DFT results

orthorhombic BaSi₂O₅ / r2SCAN, of the electrons alone, at long wavelengths / refractive index 1.621 / birefringence 0.028 [experiment: refractive index = 1.617 (sanbornite (β, orthorhombic), at 589 nm, single value for biaxial crystal)]